Computed values

In5Sn3 (space group Cmcm) by r2SCAN -> density 6.42 g/cm³, cohesive energy 2.66 eV/atom, states at Fermi level 0.37 per eV per atom
Cu9Ga13S24 (space group P-4) by a calculation of effective masses (r2SCAN on HSE06+D3's structure, without spin-orbit coupling) -> mean hole mass 1.26 mₑ, density-of-states mass of the electrons 0.21 mₑ, electron mass in the lightest direction 0.22 mₑ, electron mass in the heaviest direction 0.24 mₑ, electrons' distance to the next band at their edge 0.53 eV, density-of-states mass of the holes 2.02 mₑ
KHgF3 (space group Pm-3m) by r2SCAN -> lowest optical vibration -72 cm⁻¹
Zr2Rh (space group Fddd) by r2SCAN -> volume 19.8 Å³ per atom
CaBiO2Br (space group Cmcm) by r2SCAN -> energy of formation -2.12 eV per atom
KFeSe2 (space group C2/m) by r2SCAN, averaged at 300 K -> mean hole mass 1.47 mₑ
Zr2NbGe2 (space group P4/mbm) by r2SCAN -> volume 18.5 Å³ per atom
Na3AsS4 (space group Cmc2_1) by r2SCAN -> density 2.17 g/cm³, energy above competing phases 61 meV/atom, cohesive energy 3.10 eV/atom
PtSnS (space group Pmn2_1) by HSE06 -> calculated band gap 0.34 eV
CsAl2OF5 (space group Imma) by HSE06 -> calculated band gap 6.34 eV
Zr3As (space group Pnma) by r2SCAN -> net moment 0.00 μB per atom
Zn2Pt3O8 (space group C2/m) by Slack's formula on r2SCAN's elastic constants -> lattice thermal conductivity at 300 K by Slack's formula 2.4 W/(m K)